DFT results

crystal  space group  system  method  density of states within about 0.2 eV of the Fermi level [states/eV per atom]
Zr2O (zirconium oxide)  -  slab model of the (010) surface, about 8 Å thick  DFT-r2SCAN  1.078
LaPtRhGe2 (lanthanum platinum rhodium germanide)  No. 129  -  DFT (LDA)  0.474